When the vacancy-H pair (V_{Si}–H_{i}) in 4H-SiC [P6_3mc, hexagonal] (4H polytype, charge -1, spin 1, on the hexagonal site of Si, about C3v symmetry, nucleus: C with 4 Si at 1.88 to 1.90 Å, 2.97 Å from the atom with the most spin, mean of 3 alike) is calculated with DD-PBE0 on HSE06 geometries, the ¹³C isotropic hyperfine parameter a_iso is 4.51 MHz, the dipolar part of the ¹³C hyperfine interaction, (A∥ − A_iso)/2 is 1.34 MHz and the net unpaired spin inside the atomic Voronoi polyhedron is 0.023 electrons.